DFT results

At the rev-vdW-DF2 level, Mo(PF$_3$)$_3$ adsorbed on the Mo(110) surface shows a shortest bond from adsorbate Mo to surface Mo of 2.55 Å, a shortest bond from adsorbate F to surface Mo of 2.44 Å, a shortest bond from adsorbate P to surface Mo of 2.29 Å, a longest Mo-P bond length within the adsorbate of 2.90 Å, a longest F-P bond length within the adsorbate of 1.70 Å and a Mo-F bond length within the adsorbate of 2.36 Å.